Simulation summary

interstitial O in amorphous In-Ga-Zn oxide (In:Ga:Zn = 10:1:1), at a site where it rests at charge 0 as a peroxide ion, with O bonded to Zn at 2.00 Å, In at 2.14 Å, and O bonded to In at 2.17 Å, In at 2.41 Å, Fermi level at the conduction band minimum, against ½O2 | HSE06 (remark: a learned potential made the glass; not checked against measurements, and a related check on crystals missed; a single hole may be bound too weakly; one site in one model; a lower form of another sort isn't counted) | formation energy at charge -1 0.52 eV
atomic H adsorbed on Rh(111) precovered with 4.0 N per nm², 1.01 nm² cell | rev-vdW-DF2 (remark: this method missed its lab check on clean surfaces) | energy of formation from H2(g) -0.37 eV | adsorption energy penalty vs. the clean surface (positive = weaker binding) 0.15 eV
intact N2 molecule in the interstitial space of amorphous In–Ga–Zn oxide (In/Ga/Zn = 2/1/2), at a site next to a void, relaxing in charge state 0 to molecular N2 with one N not bonded to any metal and the other bonded to Zn at 2.34 Å, Fermi level at the CBM, relative to N2 gas | DD-PBE0 (remark: a learned potential made the glass; not checked against measurements; without dispersion; one site in one model) | formation energy at charge 0 1.69 eV
amorphous InGaZnO4 containing an Cl_i defect, at a site where it rests at charge -1 as a chloride ion, with Cl bonded to In at 2.65 Å, Zn at 2.75 Å, Zn at 2.75 Å, In at 2.95 Å, Fermi level at the conduction band minimum, against ½Cl2 | HSE06 (remark: a learned potential made the glass; not checked against measurements; one site in one model) | formation energy at charge -1 -0.87 eV
N vacancy near the interface of SiO2 on the polar faces of GaN, 1.3 Å into the GaN from interface 1, the Ga face, (0001), of GaN against SiO2, at a site bonded to 4 Ga, Fermi level at the VBM of GaN, against N2 molecules | HSE06 (remark: one site in one model; the defect moves or rebonds away from this site; includes a wider rearrangement of the stack; not checked against measurements) | formation energy of the defect with charge q = 0 2.98 eV | formation energy of the defect with charge q = -1 6.01 eV
incoming H atom adsorbed on Ir(111) with 5.8 O per nm² already on the surface, periodic surface cell of 1.03 square nanometres | RPBE//rev-vdW-DF2 (remark: the same calculation in rev-vdW-DF2 missed its lab check on clean surfaces) | energy of formation from H2(g) -0.35 eV | adsorption energy penalty vs. the clean surface (positive = weaker binding) 0.03 eV
adsorbed CH2 on the Al-terminated γ-TiAl(110) surface | r²SCAN+rVV10//rev-vdW-DF2 (remark: the same calculation in rev-vdW-DF2 missed its lab check; the slab's lower magnetic state isn't used) | ΔE_f [CH4(g)/H2(g) reference] 0.53 eV
CH2CCHC(CH2)O/Mo(110) | RPBE//rev-vdW-DF2 (remark: the same calculation in rev-vdW-DF2 missed its lab check) | E_f [CH4(g)/H2O(g)/H2(g) reference] 5.26 eV
a Ge vacancy near the interface of SiO2 on Si0.75Ge0.25(001) strained to Si, 6.3 Å into the Si0.75Ge0.25 from interface 1, at a site bonded to 1 Ge + 3 Si, Fermi level at the VBM of Si0.75Ge0.25, against Ge | HISS (remark: one site in one model; a nearby site is lower; a lower state of another sort isn't counted; not checked against measurements) | formation energy of the defect with charge q = +1 4.29 eV
CH3C(CH3)N* on Al-terminated Al3Ta(110) | optB88-vdW//rev-vdW-DF2 (remark: the same calculation in rev-vdW-DF2 missed its lab check) | E_f [CH4(g)/NH3(g)/H2(g) reference] 1.49 eV
cyclo[C(CH2CH3)(SiI2)CHCHCHCH] adsorbed on Ni/Si-terminated NiSi(010) (axes b < a < c) | optB88-vdW//rev-vdW-DF2 (remark: the same calculation in rev-vdW-DF2 missed its lab check; some starts fell apart, so it may be short-lived) | formation energy with CH4(g), SiH4(g), HI(g) and H2(g) as reference species 2.49 eV
N dopant at the O site of amorphous In-Zn-O with cation ratio In:Zn = 2:1, O site, pre-defect bonds to In of 2.04/2.05/2.11 Å, E_F = E_C, vs. ½N2 and ½O2 | HISS (remark: a learned potential made the glass; not checked against measurements, and a related check on crystals missed; a single hole may be bound too weakly; one site in one model) | formation energy at charge 0 4.83 eV
Rh(CO)(ads) on RhAl(110) with Al/Rh termination | rev-vdW-DF2 (remark: this method missed its lab check) | formation energy ΔE_f with respect to solid rhodium and gaseous CH4, H2O and H2 1.74 eV
CuOCp adsorbed on Cu(111) | r²SCAN+rVV10//rev-vdW-DF2 (remark: the same calculation in rev-vdW-DF2 missed its lab check) | formation energy ΔE_f with respect to solid copper and gaseous CH4, H2O and H2 6.82 eV
Cl on O's site in amorphous In-Zn oxide (In:Zn = 1:1), at an O site originally bonded to In at 2.10 Å, In at 2.14 Å, In at 2.17 Å, In at 2.18 Å, Fermi level at the conduction band minimum, against ½Cl2 and ½O2 | r2SCAN (remark: a learned potential made the glass; not checked against measurements; one site in one model; in a larger cell the conduction band may take its electrons; includes a lasting rearrangement of the glass) | formation energy at charge -1 4.35 eV
CCHCHCC adsorbed on Al/Co-terminated CoAl(110) | RPBE//rev-vdW-DF2 (remark: the same calculation in rev-vdW-DF2 missed its lab check) | ΔE_f [CH4(g)/H2(g) reference] 7.22 eV